Computed values

[PBEsol] Cu3SbTe4 (space group Pmn21), (010) surface, 14.6 Å film: work function φ = 4.94 eV
[r2SCAN+D3(BJ)-ATM+SOC] orthorhombic TlCs2Sb(100) slab (space group No. 44), 11.5 Å film (remark: doubtful: it includes the strain energy of another functional's geometry): surface energy σ = 0.36 J/m2